DFT results

Q: What does r2SCAN+rVV10 give for ordered SnSe$_{0.75}$S$_{0.25}$ (Pm)?
A: The formation energy per atom is -0.49 eV/atom.

Q: What does r2SCAN meta-GGA give for intermetallic Zr$_{6}$Cu$_{7}$Zn$_{16}$ (Fm$\bar{3}$m)?
A: The formation energy per atom is -0.28 eV/atom.

Task: estimate the r2SCAN meta-GGA result for TlY$_{5}$Te$_{5}$ (thallium yttrium telluride) (Cm).
Answer: formation energy per atom -1.44 eV/atom

Task: estimate the r2SCAN meta-GGA result for ordered Mg$_{2}$In$_{2.5}$Al$_{0.5}$ (P4/m).
Answer: formation energy per atom -0.07 eV/atom

Task: estimate the r2SCAN+U result for CaV$_{5}$O$_{7}$ (calcium vanadium oxide) (P2$_{1}$).
Answer: formation energy per atom -2.48 eV/atom

Task: estimate the r2SCAN meta-GGA result for barium germanate (BaGeO$_{3}$) (P6$_{3}$/mmc).
Answer: formation energy per atom -2.39 eV/atom

Q: What does r2SCAN meta-GGA give for Ti$_{2}$Sm$_{3}$NaSb$_{2}$O$_{14}$ (P2/c)?
A: The formation energy per atom is -2.94 eV/atom.

Task: estimate the r2SCAN meta-GGA result for Ca$_{3}$ZnS$_{4}$ (calcium zinc sulfide) (P$\bar{4}$3m).
Answer: formation energy per atom -1.79 eV/atom

Task: estimate the r2SCAN+rVV10 result for Sr$_{2}$Ba$_{2}$As$_{2}$O (I4/mmm).
Answer: formation energy per atom -1.91 eV/atom

Q: What does r2SCAN meta-GGA give for Cr$_{3}$AlC$_{2}$ (chromium aluminum carbide) (P6$_{3}$/mmc)?
A: The formation energy per atom is -0.06 eV/atom.

Q: What does r2SCAN meta-GGA give for KScO$_{2}$ (potassium scandium oxide) (R$\bar{3}$m)?
A: The formation energy per atom is -3.02 eV/atom.

Task: estimate the r2SCAN meta-GGA result for MgMnN2 (R-3m).
Answer: formation energy per atom -0.85 eV/atom

Q: What does r2SCAN meta-GGA give for NdBi2O4Cl (P4/mmm)?
A: The formation energy per atom is -2.17 eV/atom.

Q: What does r2SCAN meta-GGA give for La$_{4}$Al$_{3}$O$_{10}$ (lanthanum aluminum oxide) (I4/mmm)?
A: The formation energy per atom is -3.52 eV/atom.

Q: What does r2SCAN+U give for CuAs$_{2}$O$_{6}$ (C2/c)?
A: The formation energy per atom is -1.27 eV/atom.

Task: estimate the GGA-PBEsol result for Mg2Ir2Ge (Immm).
Answer: formation energy per atom -0.40 eV/atom

Q: What does r2SCAN meta-GGA give for intermetallic Mg$_{8}$Ga (I4/mmm)?
A: The formation energy per atom is -0.02 eV/atom.

Task: estimate the r2SCAN+rVV10 result for LaCuOTe (P4/nmm).
Answer: formation energy per atom -2.11 eV/atom

Task: estimate the HSEsol result for Na$_{3}$AlAs$_{2}$ (sodium aluminum arsenide) (Ibam).
Answer: formation energy per atom -0.60 eV/atom

Q: What does HSE06 hybrid DFT give for AlAgTeS (I2$_{1}$2$_{1}$2$_{1}$)?
A: The formation energy per atom is -0.67 eV/atom.

Task: estimate the r2SCAN+rVV10 result for D8m pentamolybdenum trisilicide.
Answer: formation energy per atom -0.41 eV/atom
Experiment gives Mo5Si3 (I4/mcm) a formation enthalpy of -74 kcal/mol (298 K).

Task: estimate the r2SCAN+rVV10 result for CsCd$_{2}$Br$_{5}$ (cesium cadmium bromide) (P2$_{1}$/m).
Answer: formation energy per atom -1.25 eV/atom

Task: estimate the r2SCAN meta-GGA result for monoclinic AgSeO4 (C2/c, No. 15).
Answer: formation energy per atom -0.48 eV/atom

Task: estimate the r2SCAN meta-GGA result for SiPN$_{3}$ (P2$_{1}$).
Answer: formation energy per atom -0.81 eV/atom

Q: What does r2SCAN+rVV10 give for AlCdSbSe (Pmn2$_{1}$)?
A: The formation energy per atom is -0.51 eV/atom.

Task: estimate the r2SCAN meta-GGA result for ordered Sc$_{3}$Se$_{0.5}$S$_{1.5}$ (P2$_{1}$/m).
Answer: formation energy per atom -1.59 eV/atom

Task: estimate the r2SCAN meta-GGA result for In$_{2}$AgSbTe$_{2}$ (I$\bar{4}$m2).
Answer: formation energy per atom -0.32 eV/atom

Q: What does r2SCAN meta-GGA give for intermetallic ZrPd$_{2}$ (I4/mmm)?
A: The formation energy per atom is -0.79 eV/atom.

Task: estimate the r2SCAN meta-GGA result for jimboite (manganese orthoborate).
Answer: formation energy per atom -2.25 eV/atom

Task: estimate the HSEsol result for Zn$_{3}$Mo$_{2}$O$_{9}$ (zinc molybdenum oxide) (P2$_{1}$/m).
Answer: formation energy per atom -1.82 eV/atom

Task: estimate the r2SCAN+U result for lead nickel vanadate (PbNi$_{2}$V$_{2}$O$_{8}$) (I4$_{1}$cd).
Answer: formation energy per atom -1.95 eV/atom

Task: estimate the optB86b-vdW result for BaSbSe$_{2}$F (P4/nmm).
Answer: formation energy per atom -1.77 eV/atom